Task: estimate the TASK result for an O vacancy with Mg in place of Hf beside it near the interface of amorphous HfO2 on amorphous SiO2 (at a depth of 0.3 Å in amorphous HfO2 from interface 1) (remark: one site in one model; a metastable level in HSE06; the glass itself may hold the carrier; the same calculation in HSE06 missed its lab check).
Answer: transition level above valence band of amorphous HfO2 (0/-1) 4.97 eV